{"formula": "zinc-blende GaAs", "sg": "F-43m", "case": "(V_As–N_As) defect complex, charge 0, spin 1/2, about C1 symmetry, nucleus: As with 4 Ga at 2.44 to 2.56 Å, 2.56 Å from the atom with the most spin", "xc": "DD-PBE0 on HSE06 geometries", "remark": "this charge is never the stable one; the sign means little, as η is near 1", "quadrupole coupling constant e²qQ/h of ⁷⁵As [MHz]": 29.2}